Crystal  Symmetry  System  Method  Remark  Result
H-terminated Ge(001)-(2×1)  -  reaction GaCH3(g) + H* → GaH(CH3)* (insertion in a surface bond) at a surface Sn atom next to Ge, surface cell area 2.56 nm²  r2SCAN+rVV10  -  difference in zero-point energy between the transition state and the adsorbed state -0.01 eV; ΔZPE of the transition state relative to the separated reactants 0.04 eV; ZPE correction to the adsorption energy of the unreacted adsorbed state 0.05 eV; zero-point vibrational energy (ZPVE) correction to the reaction energy of the product relative to the separated reactants 0.09 eV
hydroxylated monoclinic HfO2(-111), with 2.3 terminal OH and 2.3 bridging OH per nm²  -  band of the wag of CH2 bonded to two C (mixed with the bend of CH bonded to two C and Ru; C-C stretch of CH bonded to two C and Ru; one mode per cell) at the reacting site after the step O-H* + Ru(EtCp)(dmpd) → O-Ru(EtCp)* + Hdmpd (dmpd = 2,4-dimethylpentadienyl), 1.3 nm² cell  r2SCAN+rVV10  such values missed their lab check in r2SCAN+rVV10; the product may have lower forms  harmonic frequency ω 1337 1/cm
AlSb  F-43m  Si on Sb's site at the Sb core of the 30° Shockley partial, Burgers vector 1/6⟨112⟩, line along ⟨110⟩, glide plane (111), core structure: glide set, with its core atoms paired along the line, one defect per 17.5 Å of line  r2SCAN  -  dNN(Si) at the dislocation core, q = -1 2.43 Å; Löwdin charge on Si at the dislocation core in charge state -1 -0.23 e; separation between the most favourable binding site and the centre of the dislocation core in charge state -1 1.1 Å; excess Voronoi cell volume in the defect-free core at its preferred segregation site (charge state -1) 8.3 %
amorphous In-Ga-Zn oxide (In:Ga:Zn = 5:1:3)  -  O atom (neighbours Zn at 1.91 Å (which has 4 O), Zn at 1.97 Å (4 O), In at 2.20 Å (4 O), In at 2.33 Å (4 O); 2.63 Å from the defect) at an O vacancy with one H 2.5 Å away (charge -1; as H on metal; the missing O was bonded to 3 In and 1 Zn; the metals nearest to the vacant site are In at 1.6 Å, In at 1.8 Å, Zn at 2.7 Å, In at 2.7 Å and In at 3.3 Å)  HSE06 on r2SCAN geometries  such values missed their lab check; a learned potential made the glass; metals trap two of the electrons, and in HSE06 such forms are almost never as stable as charge +1  C_Q(¹⁷O) 2.97 MHz; asymmetry parameter η of the electric field gradient tensor 0.63
gaseous SiMe3(StBu)  -  name: (tert-butanethiolato)trimethylsilane  binary-encounter-Bethe (BEB) theory on G0W0 levels//ωB97X-D3(BJ)  not checked against measurements  electron-impact total ionization cross section (TICS) at 70 eV 29.2 Å²; electron-impact total ionization cross section (TICS) at 100 eV 27.9 Å²; electron-impact total ionization cross section (TICS) at 200 eV 21.5 Å²; electron-impact total ionization cross section (TICS) at 500 eV 12.3 Å²; electron-impact total ionization cross section (TICS) at 1000 eV 7.36 Å²
cubic WN  Pm-3m  In_W defect  r2SCAN  not checked against measurements  solution energy of In relative to bulk In and bulk W 3.83 eV
single interstitial Ni atom in a-Si4O5N2  -  midgap Fermi level  PBEsol on r2SCAN geometries  not checked against measurements; a learned potential made the glass  thermodynamically stable charge state 0.00 e
cubic FeAl  Pm-3m  fully relaxed (112)[-1-11] shear deformation  r2SCAN  a lower, probably false magnetic state was set aside; run without spin, though a magnetic state lies lower at the highest stress; past the first instability in r2SCAN  length of the most stretched Fe–Fe bond at 26.2% shear strain 3.308 Å; length of the most stretched Fe–Fe bond at 27.1% shear strain 3.324 Å; length of the most stretched Fe–Fe bond at 28% shear strain 3.342 Å
3C-GaP  -  Be_Ga defect, charge -1, Td symmetry, atom: the defect's Be, with 4 P as neighbours  r2SCAN  -  highest local vibrational mode (LVM) frequency with only this atom allowed to move 476 1/cm; second-highest vibrational wavenumber from the single-atom partial Hessian (all other atoms frozen) 476 1/cm; lowest vibrational wavenumber from the single-atom partial Hessian (all other atoms frozen) 476 1/cm
amorphous multicomponent oxide with In, Ga and Zn cations in a mole ratio of 5:1:6  -  O atom (bonded to 2 In, 1 Ga and 1 Zn; 3.32 Å from the defect) at an O vacancy holding two H (charge +2; as one H on metal and a hydroxyl; the missing O was bonded to 2 In and 1 Ga; nearest metals Ga at 1.8 Å, In at 2.3 Å, In at 2.4 Å, Zn at 3.4 Å and Zn at 3.7 Å)  r2SCAN  such values missed their lab check; a learned potential made the glass; the sign means little, as η is near 1  C_Q(¹⁷O) -2.89 MHz; asymmetry parameter η of the electric field gradient tensor 0.95
a-InGaZnO4 at a low density of 4.75 g/cm³  -  O atom (neighbours Ga at 1.82 Å (which has 4 O), Ga at 1.83 Å (4 O); 3.11 Å from the defect) at an O vacancy (charge 0; the missing O was bonded to 2 In, 1 Ga and 1 Zn; nearest metals Ga at 2.0 Å, Zn at 2.5 Å, In at 2.6 Å, In at 2.9 Å and Zn at 3.3 Å), broadening width 1 eV, energies corrected to reproduce the experimental peak in ZnO  r2SCAN with half a core hole  such values missed their lab check; a learned potential made the glass  leading-edge position of the O K-edge XAS at σ_abs = 0.25 Mb 531.05 eV; O K-edge absorption centroid position in the 528–548 eV window 538.75 eV; O K-edge XAS peak position (1st of 2 peaks) 535.7 eV; energy position of oxygen K-edge XANES peak 2 of 2 541.4 eV
reaction Ni(tmeda)Cl2* → Ni(tmeda)Cl* + Cl* on Al/Ni-terminated NiAl(110) precovered with 21.9 Ni per nm²  -  1.64 nm² cell, tmeda: tetramethylethylenediamine  harmonic transition-state theory on RPBE//rev-vdW-DF2  may include the slab's own magnetism; the program warned about an electronic state; an adsorbed state may be short-lived; may be too fast, as any rise to the separated fragments isn't counted; may be bound too weakly, as this method favours another spin; further bonds break past the saddle  lg(k_fwd/s⁻¹) at 200 °C 12.0; lg(k_fwd/s⁻¹) at 300 °C 12.1; lg(k_fwd/s⁻¹) at 400 °C 12.2